Compound & Symmetry & Case & Method & Remark & Result \\
\hline
a shorted capacitor of tetragonal (P4mm) BaTiO3 (001) between Al(001) electrodes & - & 16 cation planes thick, ending in TiO2 below and BaO above, fcc Al strained to fit the film, started as one domain, polarized away from the top interface, planes counted from the interface that the polarization points away from & r²SCAN+rVV10 & not checked against measurements; an electrode reconstructed & average cation charge from Bader analysis in cation layer 7 1.56 e; average cation charge from Bader analysis in cation layer 8 2.28 e; average cation charge from Bader analysis in cation layer 9 1.56 e; average cation charge from Bader analysis in cation layer 10 2.28 e; average cation charge from Bader analysis in cation layer 11 1.56 e; average cation charge from Bader analysis in cation layer 12 2.27 e \\
cubic gallium phosphide (GaP) & F-43m & P primary knock-on atom (PKA), E_recoil = 14.3 eV, single run, T = 0 K, N = 144 atoms, CN = 4 (Ga), PKA direction [0.75 0.4 1], 54° off the PKA→Ga bond vector, impact parameter b = 1.3 Å to P 3.6 Å ahead & r²SCAN molecular dynamics & - & E_pot(t = 40.03 fs) − E_pot(perfect crystal) 10.23 eV; E_pot(t = 59.93 fs) − E_pot(perfect crystal) 10.17 eV; E_pot(t = 89.48 fs) − E_pot(perfect crystal) 11.90 eV; E_pot(t = 130.52 fs) − E_pot(perfect crystal) 10.83 eV; E_pot(t = 196.71 fs) − E_pot(perfect crystal) 11.30 eV; E_pot(t = 290.14 fs) − E_pot(perfect crystal) 11.31 eV \\
hexagonal tungsten carbide (WC) & P-6m2 & Be interstitial migration & DFT-r2SCAN & not checked against measurements & Em in the (001) plane 5.53 eV; Em (3D), upper bound 6.81 eV; solution energy at the highest saddle point, relative to bulk Be 6.20 eV \\
the aqueous conversion of [Zn(C4H13N3)(H2O)3]²⁺ (octahedral, singlet, ligand bound by 3 amine N) to [Zn(C4H13N3)(H2O)]²⁺ (tetrahedral, singlet, ligand bound by 3 amine N) & - & balanced by liquid water; ligand, in any protonation state: diethylenetriamine & PBE0-D3(BJ)/SMD//B3LYP-D4 with no outer waters & not checked against measurements & standard-state Gibbs free energy change (25 °C) -1.4 kJ/mol \\